HfTaAg in P4/nmm / HISS / electronic DOS in a window of about ±0.2 eV centered on the Fermi energy 0.622 states/eV per atom
V5Au in Cmmm / optB88-vdW / electronic DOS in a window of about ±0.2 eV centered on the Fermi energy 0.962 states/eV per atom
GaAl2N2P in P3m1, -0.75% uniaxial strain along [11-20] / PBEsol / electronic DOS in a window of about ±0.2 eV centered on the Fermi energy 0.107 states/eV per atom / product of resistivity and electron mean free path, averaged over directions 45.08 10⁻¹⁶ Ω m² / strain energy per atom 0.396 meV atom⁻¹ / σ (uniaxial, tension positive) -1.300 GPa
ScNb2Mg in P4/mmm / LDA (VWN) (remark: doubtful: the average over energy may be far from the value at the Fermi level itself, and can even change the other way) / electronic DOS in a window of about ±0.2 eV centered on the Fermi energy 1.130 states/eV per atom
FeCr2SnO6 in R3 / AM05 / electronic DOS in a window of about ±0.2 eV centered on the Fermi energy 0.544 states/eV per atom / spin polarization around the Fermi energy 99.99 % / maximum local spin moment 3.549 Bohr magnetons
Ba2Cu in Amm2 / PBEsol / electronic DOS in a window of about ±0.2 eV centered on the Fermi energy 0.922 states/eV per atom / ⟨v_F⟩ 3.097 10⁵ m/s / direction-averaged Drude plasma frequency 2.857 eV / product of resistivity and electron mean free path, averaged over directions 24.25 10⁻¹⁶ Ω m²
NiAs-type CrTe / PBEsol / electronic DOS in a window of about ±0.2 eV centered on the Fermi energy 0.724 states/eV per atom / ⟨v_F⟩ 3.745 10⁵ m/s / spin polarization around the Fermi energy 43.08 % / maximum local spin moment 3.316 Bohr magnetons [expt.: ordered moment 2.45 μB (NiAs type, for Cr)]
Ti2MoCu in P4/mmm / SCAN / electronic DOS in a window of about ±0.2 eV centered on the Fermi energy 0.949 states/eV per atom / ⟨v_F⟩ 3.282 10⁵ m/s
TiNiIrSn in I-4m2 / AM05 (remark: doubtful: the average over energy may be far from the value at the Fermi level itself, and can even change the other way) / electronic DOS in a window of about ±0.2 eV centered on the Fermi energy 0.752 states/eV per atom / ⟨v_F⟩ 1.472 10⁵ m/s / spin polarization around the Fermi energy 1.37 %
GaInAs2 in R-3m / PBEsol / electronic DOS in a window of about ±0.2 eV centered on the Fermi energy 0.537 states/eV per atom / ⟨v_F⟩ 7.989 10⁵ m/s / direction-averaged Drude plasma frequency 7.705 eV / ω_p (basal plane) 7.696 eV / c-axis unscreened plasma energy 7.722 eV / product of resistivity and electron mean free path, averaged over directions 7.931 10⁻¹⁶ Ω m²
BaLa2Ir in R3m / vdW-DF-cx / electronic DOS in a window of about ±0.2 eV centered on the Fermi energy 0.987 states/eV per atom / ⟨v_F⟩ 2.908 10⁵ m/s
Ca2Au in Cmce, +1% uniaxial strain along [100], other dimensions held / LDA / electronic DOS in a window of about ±0.2 eV centered on the Fermi energy 0.802 states/eV per atom
ScNb2Si in P4/mmm / optB88-vdW / electronic DOS in a window of about ±0.2 eV centered on the Fermi energy 0.833 states/eV per atom
NbAu3 in P6_3/mmc, on the lattice of NbPd3 / HSE06 / electronic DOS in a window of about ±0.2 eV centered on the Fermi energy 0.716 states/eV per atom
HgNi in Pm-3m / r²SCAN+rVV10 / electronic DOS in a window of about ±0.2 eV centered on the Fermi energy 0.582 states/eV per atom / ⟨v_F⟩ 5.765 10⁵ m/s
Ba2Ag in R-3m / HSE06 / electronic DOS in a window of about ±0.2 eV centered on the Fermi energy 0.953 states/eV per atom / ⟨v_F⟩ 3.889 10⁵ m/s